Task: estimate the r2SCANh result for Na2CdSiS4 in Pmn21 (no spin).
Answer: computed electronic band gap 3.2 eV

Q: What does r2SCAN+rVV10 give for Rb2Al2Sb3 in Pbca?
A: The computed electronic band gap is 0.6 eV.

Task: estimate the HSE06+D3 result for GaAlSb2 in P-4m2.
Answer: computed electronic band gap 1.2 eV

Task: estimate the r2SCANh result for Ge₁₇O₄₈Zn₁₅ in R3, rhombohedral (non-spin-polarized).
Answer: computed electronic band gap 2.1 eV

Q: What does HSE give for Ga₄Sb₂SnTe in I4̄, tetragonal?
A: The computed electronic band gap is 0.6 eV.

Task: estimate the r²SCAN result for Ag₈H in Fm3̄m, cubic (non-spin-polarized).
Answer: computed electronic band gap 0.0 eV

Q: What does HSE give for RbBa2Bi3O9 in P-3m1?
A: The computed electronic band gap is 0.0 eV.

Q: What does HSE give for Al₇BiGd₈O₂₄ in P1̄, triclinic?
A: The computed electronic band gap is 4.6 eV.

Task: estimate the HSE result for AlCaFO₄Sr₂ in Fmmm, orthorhombic.
Answer: computed electronic band gap 6.1 eV

Task: estimate the HSE result for Ca2YW2O8(AsO4) in I41/a.
Answer: computed electronic band gap 5.5 eV

In the lab, OZn (F-43m) shows a band gap of 3.27 eV (zinc blende).
Q: What does HSE06+D3 give for B3 OZn?
A: The computed electronic band gap is 2.4 eV.

Experiment gives MgSe (F-43m) a band gap of 4.0 eV (zincblende).
Q: What does DD-r2SCANH with spin-orbit coupling give for zinc-blende MgSe?
A: The computed electronic band gap is 4.5 eV.

Task: estimate the HSE result for orthorhombic O₄SiSr₂.
Answer: computed electronic band gap 6.3 eV

Q: What does HSEsol give for Y3Ru(PO4)4 in P1?
A: The computed electronic band gap is 3.1 eV.

Q: What does r2SCAN+rVV10 give for Ca2Ag5Zn5 in Pmmm?
A: The computed electronic band gap is 0.0 eV.

Task: estimate the r2SCAN+rVV10 result for Ba₂In₂Sb₃ in C2/m, monoclinic.
Answer: computed electronic band gap 0.0 eV

Q: What does HSE give for Au₂CaO₄ in I4₁/a, tetragonal?
A: The computed electronic band gap is 3.4 eV.

Q: What does HSE give for BiSbTe2S in R3m?
A: The computed electronic band gap is 0.5 eV.

Task: estimate the GGA-PBEsol result for AsLaPd in P6₃/mmc, hexagonal.
Answer: computed electronic band gap 0.0 eV

Q: What does r²SCAN give for Ge₃₂PdSi₃₁ in P4̄3m, cubic?
A: The computed electronic band gap is 0.0 eV.

When MgN2Si (Pna21) is measured, the band gap is 5.6 eV (X-ray emission and absorption).
Task: estimate the GW (G0W0@r2SCAN) result for orthorhombic MgN₂Si.
Answer: computed electronic band gap 6.3 eV

Q: What does r2SCAN+rVV10 give for Mg2HgCdS4 in P-4m2?
A: The computed electronic band gap is 1.9 eV.

Task: estimate the HSE result for CaLaMgO₆Ta in Pc, monoclinic.
Answer: computed electronic band gap 5.9 eV

Q: What does HSE give for Na16Pt7TiH16F64 in C2/m?
A: The computed electronic band gap is 4.8 eV.

Task: estimate the HSE result for O₄Y₂ in C2/m, monoclinic.
Answer: computed electronic band gap 5.7 eV

Q: What does HSE give for orthorhombic Sm(CO₃)(OH) in P2₁2₁2₁, orthorhombic (remark: 4f levels left out)?
A: The computed electronic band gap is 7.3 eV.

Task: estimate the HSEsol result for Hg₂₇S₂₆Se in F4̄3m, cubic.
Answer: computed electronic band gap 0.3 eV

Q: What does HSE give for Al₃BN₄ in Cm, monoclinic?
A: The computed electronic band gap is 5.3 eV.

Q: What does HSE give for zircon-type AsDyO₄ (remark: 4f levels left out)?
A: The computed electronic band gap is 6.1 eV.

Q: What does r2SCAN+rVV10 give for ordered Mg₀.₈Cd₀.₂Te in P3m1, trigonal?
A: The computed electronic band gap is 2.1 eV.

Q: What does r2SCAN+rVV10 give for MgNa₂O₄Si in Pc, monoclinic?
A: The computed electronic band gap is 4.6 eV.

Task: estimate the r²SCAN result for Co₂InY₂ in Immm, orthorhombic.
Answer: computed electronic band gap 0.0 eV